Calculated properties

Formula  Space group  System  Theory  CQ(⁶⁷Zn) [MHz]  Site spin magnetisation (Voronoi-cell integration) [electrons]
wurtzite zinc monoxide  P6_3mc  O vacancy defect adjacent to a Zn vacancy defect, charge +2, spin 1, about Cs symmetry, nucleus: Zn with 4 O at 1.93 to 2.00 Å, 2.0 Å from the atom with the most spin, mean of 2 alike  PBEsol on HSE06 geometries  10.1  0.016